Simulation summary

[PBEsol] ruthenium monoaluminide (Pm-3m), randomly distributed substitutional Ru on Al sites, 2.8 per 100 lattice sites, i.e. 6% of the Al sublattice, ferromagnetic initialization: electronic density of states at the Fermi energy, N(E_F) = 0.79 states/(eV atom)
[PBEsol on rescaled r2SCAN geometries] nickel disilicide (Fm-3m), suspended (111)-oriented film, 1.24 nm in thickness,, 12-atomic-layer slab, Si-terminated on both sides, unrelaxed spacing of 0.78 Å to the subsurface Ni layer, ordered N adlayer of 8 atoms/nm² on the top surface: N(E_F) per atom of the conductor = 0.224 states/(eV atom)
[PBEsol] scandium trialuminide (Pm-3m), randomly distributed substitutional Mo on Sc sites, concentration 23% on the scandium sublattice, 5.8 per 100 sites overall: electronic density of states at the Fermi energy, N(E_F) = 0.41 states/(eV atom)